Computed values

Formula, Case, Method, Remark, Initial-state O 1s binding-energy shift (relative to its element's mean in the defect-free film) [eV], Initial-state O 1s binding-energy shift (relative to the same atom without the defect) [eV]
amorphous InGaZnO₄ generated with a cooling rate of 3 K/ps, "O atom (bonded to 2 In and 1 Ga; to 2 In, 1 Ga and 1 Zn without the defect; 2.96 Å from the defect) at interstitial H (charge -1; as H on metal; nearest metals Zn at 1.5 Å, Ga at 2.5 Å, Ga at 2.7 Å, In at 2.9 Å and Ga at 3.0 Å)", r²SCAN, "not checked against measurements; a learned potential made the glass; usually not the lowest form at this charge; includes a lasting rearrangement of the glass; without the cell's charged background, about 0.2 eV higher per unit of positive charge; with the core hole its sign may differ", 0.10, -0.47